Calculated properties

ScZrFe<sub>2</sub> (space group Fm-3m) by r²SCAN => mean Bader basin volume (Sc) 10.8 Å³, mean Bader basin volume (Zr) 15.6 Å³, mean Bader basin volume (Fe) 19.6 Å³
BaAgScSe<sub>3</sub> (space group Pnma) by r²SCAN+rVV10 => mean Bader basin volume (Ag) 19.1 Å³, mean Bader basin volume (Ba) 26.5 Å³, mean Bader basin volume (Sc) 11.0 Å³, mean Bader basin volume (Se) 32.0 Å³
ScRhAgIn (space group F-43m) by r²SCAN => mean Bader basin volume (Sc) 10.7 Å³, mean Bader basin volume (Rh) 22.4 Å³, mean Bader basin volume (Ag) 19.6 Å³, mean Bader basin volume (In) 18.1 Å³
Y3Sc4 (space group Immm) by r²SCAN => mean Bader basin volume (Y) 26.7 Å³, mean Bader basin volume (Sc) 30.1 Å³
Hf5Mn4Cu (space group P4/mmm) by r²SCAN => mean Bader basin volume (Hf) 15.6 Å³, mean Bader basin volume (Mn) 18.0 Å³, mean Bader basin volume (Cu) 17.9 Å³
Cs<sub>2</sub>ZnTiSe<sub>4</sub> (space group Fddd) by r²SCAN+rVV10 => mean Bader basin volume (Cs) 39.4 Å³, mean Bader basin volume (Zn) 14.5 Å³, mean Bader basin volume (Ti) 10.8 Å³, mean Bader basin volume (Se) 40.6 Å³
CaNiAl3 (space group Pnma) by r²SCAN => mean Bader basin volume (Ca) 14.3 Å³, mean Bader basin volume (Ni) 29.2 Å³, mean Bader basin volume (Al) 15.2 Å³
ThTc<sub>4</sub>Ge<sub>2</sub> (space group Cmmm) by r²SCAN => mean Bader basin volume (Th) 22.2 Å³, mean Bader basin volume (Tc) 15.9 Å³, mean Bader basin volume (Ge) 18.1 Å³
Sc<sub>3</sub>HfIr<sub>12</sub> (space group P4/mmm) by r²SCAN => mean Bader basin volume (Sc) 8.7 Å³, mean Bader basin volume (Hf) 10.7 Å³, mean Bader basin volume (Ir) 17.1 Å³
Ca<sub>3</sub>W<sub>3</sub>N<sub>5</sub> (space group P-1) by r²SCAN => mean Bader basin volume (Ca) 13.0 Å³, mean Bader basin volume (W) 15.9 Å³, mean Bader basin volume (N) 15.5 Å³
SmCrTeO<sub>6</sub> (space group P-31c) by r²SCAN+U => mean Bader basin volume (Sm) 15.9 Å³, mean Bader basin volume (Cr) 7.7 Å³, mean Bader basin volume (Te) 8.4 Å³, mean Bader basin volume (O) 13.8 Å³
GaAl<sub>2</sub>P<sub>3</sub> (space group Cc) by r²SCAN => mean Bader basin volume (Ga) 14.8 Å³, mean Bader basin volume (Al) 6.3 Å³, mean Bader basin volume (P) 31.8 Å³